Calculated properties

## transition-state structure for C diffusing into CoAl(110) (Al/Co termination), C areal density 1.5 × 10¹⁴ cm⁻², lowest-energy subsurface site no deeper than 2.15 Å ↔ lowest-energy site at 2.15–4.3 Å depth
rev-vdW-DF2 results
vibrational wavenumber of C in the frozen host (lower of two modes normal to the path): 674 cm^-1
higher of the two C vibrational frequencies perpendicular to the path (host atoms fixed): 793 cm^-1

## TS geometry for migration of atomic carbon into Ru(0001), C coverage 1.7 × 10¹⁴ cm⁻², lowest-energy adsorption site ↔ lowest-energy subsurface site no deeper than 2.15 Å
rev-vdW-DF2 results
vibrational wavenumber of C in the frozen host (lower of two modes normal to the path): 756 cm^-1
higher of the two C vibrational frequencies perpendicular to the path (host atoms fixed): 759 cm^-1

## atomic carbon incorporated interstitially just below the (111)-oriented Rh surface, 1.8 × 10¹⁴ C atoms/cm², most stable position in the 2.15–4.3 Å depth range
rev-vdW-DF2 results
C vibrational frequency (lowest of three modes, frozen lattice): 571 cm^-1
intermediate frequency among the three frozen-host vibrational modes of the carbon atom: 571 cm^-1
largest of the three carbon vibration frequencies in the rigid-lattice approximation: 584 cm^-1

## C absorbed interstitially just under the Si-terminated (111) surface of TiSi₂ (C54), axes a < b < c, 1.5 C atoms/nm², most stable site up to 2.15 Å deep
rev-vdW-DF2 results
remark: the clean surface is partly reconstructed; a host atom moved far off its site
C vibrational frequency (lowest of three modes, frozen lattice): 254 cm^-1
intermediate frequency among the three frozen-host vibrational modes of the carbon atom: 454 cm^-1
largest of the three carbon vibration frequencies in the rigid-lattice approximation: 758 cm^-1

## subsurface interstitial C under the Si-terminated TaSi2(10-12) surface, 1.0 C atoms/nm², most stable site 2.15 to 4.3 Å deep
rev-vdW-DF2 results
C vibrational frequency (lowest of three modes, frozen lattice): 399 cm^-1
intermediate frequency among the three frozen-host vibrational modes of the carbon atom: 739 cm^-1
largest of the three carbon vibration frequencies in the rigid-lattice approximation: 835 cm^-1

## subsurface interstitial C under the Al-terminated θ-CuAl2(001) surface, 1.4 C atoms/nm², most stable site 2.15 to 4.3 Å deep
rev-vdW-DF2 results
C vibrational frequency (lowest of three modes, frozen lattice): 355 cm^-1
intermediate frequency among the three frozen-host vibrational modes of the carbon atom: 463 cm^-1
largest of the three carbon vibration frequencies in the rigid-lattice approximation: 642 cm^-1

## interstitial carbon just below the silicon-terminated (011) surface of PtSi, axes b < a < c, 1.3 C atoms/nm², most stable site 2.37 to 4.73 Å deep
rev-vdW-DF2 results
C vibrational frequency (lowest of three modes, frozen lattice): 562 cm^-1
intermediate frequency among the three frozen-host vibrational modes of the carbon atom: 722 cm^-1
largest of the three carbon vibration frequencies in the rigid-lattice approximation: 729 cm^-1

## atomic carbon incorporated interstitially just below the (110)-oriented Mo surface, C coverage of 1.8 atoms/nm², most favorable site at most 2.15 Å beneath the surface
rev-vdW-DF2 results
C vibrational frequency (lowest of three modes, frozen lattice): 494 cm^-1
intermediate frequency among the three frozen-host vibrational modes of the carbon atom: 518 cm^-1
largest of the three carbon vibration frequencies in the rigid-lattice approximation: 781 cm^-1

## interstitial C in the subsurface of Al/Sc-terminated Al₃Sc(111), C coverage of 1.1 atoms/nm², most favorable site at most 2.15 Å beneath the surface
rev-vdW-DF2 results
C vibrational frequency (lowest of three modes, frozen lattice): 507 cm^-1
intermediate frequency among the three frozen-host vibrational modes of the carbon atom: 524 cm^-1
largest of the three carbon vibration frequencies in the rigid-lattice approximation: 583 cm^-1

## atomic C on the Al/Ni-terminated NiAl(110) surface, 1.4 C atoms/nm², most stable site
rev-vdW-DF2 results
C vibrational frequency (lowest of three modes, frozen lattice): 337 cm^-1
intermediate frequency among the three frozen-host vibrational modes of the carbon atom: 546 cm^-1
largest of the three carbon vibration frequencies in the rigid-lattice approximation: 766 cm^-1

## atomic carbon adsorbed on the aluminum-terminated (100) surface of RuAl, C areal density 1.4 nm⁻², minimum-energy site
rev-vdW-DF2 results
C vibrational frequency (lowest of three modes, frozen lattice): 405 cm^-1
intermediate frequency among the three frozen-host vibrational modes of the carbon atom: 491 cm^-1
largest of the three carbon vibration frequencies in the rigid-lattice approximation: 493 cm^-1

## an extra C atom in amorphous W2N, in one cell, at the highest saddle of the easiest endless path, with nearby atoms W 1.92, W 1.99, W 2.01 Å away
DFT-r2SCAN results
remark: a learned potential made the glass; no mode is imaginary here, as the unstable one also moves the host
C vibrational frequency (frozen host, lowest of three modes): 94 cm^-1
partial-Hessian vibrational frequency (only the C atom displaced, middle of three modes): 615 cm^-1
highest of the three local vibrational mode (LVM) frequencies of C in the frozen host: 855 cm^-1

## excess carbon atom in a-WSi₂, in one cell, at the highest saddle of the easiest endless path, with nearby atoms Si 1.84, Si 1.85, Si 1.89, Si 2.33, W 2.58 Å away
DFT-r2SCAN results
remark: a learned potential made the glass; no mode is imaginary here, as the unstable one also moves the host
C vibrational frequency (frozen host, lowest of three modes): 181 cm^-1
partial-Hessian vibrational frequency (only the C atom displaced, middle of three modes): 707 cm^-1
highest of the three local vibrational mode (LVM) frequencies of C in the frozen host: 773 cm^-1

## the transition state for diffusion of C into the Si-terminated CoSi2(111) surface, 2.0 C atoms/nm², between its most stable site on the surface and that up to 2.58 Å deep
rev-vdW-DF2 results
vibrational wavenumber of C in the frozen host (lower of two modes normal to the path): 488 cm^-1
higher of the two C vibrational frequencies perpendicular to the path (host atoms fixed): 647 cm^-1

## TS geometry for migration of atomic carbon into Ir(100), C areal density 1.7 × 10¹⁴ cm⁻², lowest-energy subsurface site no deeper than 2.15 Å ↔ lowest-energy site at 2.15–4.3 Å depth
rev-vdW-DF2 results
remark: the real surface reconstructs, unlike this one
vibrational wavenumber of C in the frozen host (lower of two modes normal to the path): 811 cm^-1
higher of the two C vibrational frequencies perpendicular to the path (host atoms fixed): 855 cm^-1